{"formula": "the reaction BC* → B* + C* on Al/Sc-terminated Al3Sc(111)", "xc": "optB88-vdW//rev-vdW-DF2", "remark": "not checked against measurements; the surface itself rearranges; an adsorbed atom has sunk below the surface", "reaction energy (each species adsorbed separately) [eV]": 0.26}
{"formula": "hydrogenated amorphous silicon nitride (a-SiN:H, 20 at.% H, Si44N62H26 supercell)", "case": "reaction Si-N + CH3OH → Si-OCH3 + H-N of one molecule with one Si-N bond, at one 1.79 Å bond picked for a low transition state, with the attacked Si bonded to 1 H and 3 N, and the leaving N to 1 H and 2 Si at angles of 119° and 126° to the bond", "xc": "r²SCAN on r²SCAN+rVV10 geometries", "remark": "the same calculation in r2SCAN+rVV10 missed its lab check on reaction energies; the glass is a bond-switching model; includes a lasting rearrangement of the glass", "reaction energy (from the free gas and the empty glass, negative if favourable) [eV]": -0.49}
{"formula": "CH3C(O)2CHC(CH3)O* fragmentation step giving CH3C(CH)O* + CH3C(O)O* on an Ni(111) slab", "xc": "r²SCAN+rVV10//rev-vdW-DF2", "remark": "not checked against measurements", "reaction energy (each species adsorbed separately) [eV]": -0.80}
{"formula": "fluorinated monoclinic ZrO2(-111), with 18.0 F per nm²", "case": "ligand transfer F* + AlCl(CH3)2 → Cl* + AlF(CH3)2, which hands Cl to a top Zr atom (originally bonded to 5 F and 3 O), 1.33 nm² cell", "xc": "rev-vdW-DF2//r²SCAN+rVV10", "remark": "not checked against measurements; other bonds change too; the product has a lower form; the starting site has a lower form; the surface is metastable, as it has a lower form", "reaction energy (from the separated reactants to the separated products) [eV]": 0.94, "desorption energy of the gaseous product [eV]": 2.04}